Within OFR2, cubic WPt₁₂ in Im3̄ is found to have a density of electronic states g(E) within roughly 0.4 eV on either side of the Fermi level of 1.091 states/eV per atom.